DFT results

formula, symmetry, theory, remark, result
Pt3O8, R-3, r2SCAN, -, lattice constant a 7.044 Å; lattice constant c 8.194 Å; density 10.09 g/cm³; mean distance to the nearest neighbour 1.950 Å; shortest distance from O to its first shell of neighbours 1.931 Å; longest distance from O to its first shell of neighbours 2.036 Å
EuCo4P3, P4/mmm, HSE06, -, formation energy -0.52 eV per atom
BaSrCaFeO6, F-43m, PBEsol, -, formation energy -2.23 eV per atom
NaSr2Fe2N3, Cc, r2SCAN, -, volume 16.3 Å³ per atom
ordered InBr0.8I0.2, C2/m, LDA, doubtful: it includes the strain energy of another functional's geometry, formation energy -0.70 eV per atom
ordered Cd0.75Hg0.25S0.25Se0.75, Pm, PBEsol, without LO-TO splitting, highest zone-center phonon frequency 260 cm⁻¹
Cs3SbBr6, Fm-3m, r2SCAN, -, volume 46.7 Å³ per atom
AgCd2AlTe4, I-42m, r2SCAN, -, shear modulus (Hill average) 15.77 GPa; Young's modulus (Hill average) 42.26 GPa; elastic constant C11 57.55 GPa; elastic constant C12 36.63 GPa; elastic constant C13 37.83 GPa